With DFT-HSE06, we obtain for a neutral missing Si atom in trigonal ZrSiC₂ (#156) (36-atom supercell, elemental reference states) (remark: doubtful: it includes the strain energy of another functional's geometry) a formation energy of 7.14 eV.
Calculations on a neutral missing Hf atom in rhombohedral hafnium manganese germanide Hf₂Mn₃Ge (#166) (24-atom supercell, elemental reference states) with SevenNet-l3i5 (machine-learned potential) yield a formation energy of 2.52 eV.